r2SCAN ΔSCF on r2SCAN+rVV10 geometries predicts that a Cl atom (in Cl3Hf; bonded to Hf; one of 2 alike) of the adsorbed product of the step O-H* + HfCl4 → O-HfCl3* + HCl on amorphous InGaZnO$_{4}$ with 6.9 OH groups/nm² (coverage 0.86 per nm²) (remark: its lab check passed, but had no case like this; one small patch, and a learned potential made the glass; the surface is metastable, as it has a lower form; the product may have lower forms) has a core-level Cl 2p3/2 binding energy (from the vacuum level of the adsorbate-free surface, calibrated to one measured line) of 203.99 eV. HSE06 ΔSCF on r2SCAN+rVV10 geometries gives a C atom (in C3H6O2; bonded to 2 O and C, and to C of the surface) of reacted EtCOOH (turned into C4H9O2 (with CH3 from the slab, on Si)) on amorphous SiO2 with 4.1 Si-CH3 per nm² (coverage 0.69 per nm²) (remark: not checked against measurements; one small patch, and a learned potential made the glass; other products may be lower) a core-level C 1s binding-energy shift (relative to C bonded to 2 O and C in gaseous EtCOOH) of -2.00 eV.